First-principles data

crystal, system, functional, remark, result
"arsenic dangling bond backed by two Ga atoms and one As atom, near an Al2O3/GaAs(001) (As-terminated) interface", "1.2 Å into the GaAs from interface 1, the upper As-terminated (001) face of GaAs against Al2O3, total charge 0, reaction: As• + H2O → As-OH + H", HISS, "one path at one site in one model; the released atom ends up bonded, not free; not checked against measurements", "energy barrier from the initial state to the transition state 1.05 eV; activation energy for the reverse reaction, E_a,r 1.16 eV; energy difference between final and initial states, E_f − E_i -0.11 eV"
isolated Ti adatom on Ag(110), -, transition-state theory on PBEsol with r²SCAN+rVV10's prefactor, "the same calculation in r2SCAN+rVV10 missed its lab check on barriers; the adatom is metastable, as it's lower once it enters or rearranges the surface; the prefactor is assumed, and may be tenfold off", exchange frequency per pathway with a surface atom at 25 °C 1.1e+09 s⁻¹; exchange frequency per pathway with a surface atom at 100 °C 5.7e+09 s⁻¹; exchange frequency per pathway with a surface atom at 250 °C 3.9e+10 s⁻¹; exchange frequency per pathway with a surface atom at 400 °C 1.1e+11 s⁻¹
•Ge≡Ge3 defect near the Al2O3/Ge(001) interface, "0.7 Å into the Ge from interface 1, the upper (001) face of Ge against Al2O3, total charge 0, reaction: Ge-H → bare Ge + H on a nearby anion", r2SCAN, one path at one site in one model; not checked against measurements, "energy barrier from the initial state to the transition state 0.05 eV; activation energy for the reverse reaction, E_a,r 1.23 eV; energy difference between final and initial states, E_f − E_i -1.18 eV"
amorphous In-Ga-Zn oxide (In:Ga:Zn = 2:1:3), "O atom (bonded to 1 In, 1 Ga and 2 Zn; 2.60 Å from the defect) at interstitial H (charge +1; as a hydroxyl; nearest metals Ga at 2.4 Å, Zn at 2.6 Å, Zn at 2.7 Å, In at 2.7 Å and Ga at 3.0 Å)", r2SCAN, "such values missed their lab check; a learned potential made the glass; the sign means little, as η is near 1", C_Q(¹⁷O) -1.84 MHz; EFG tensor asymmetry 0.97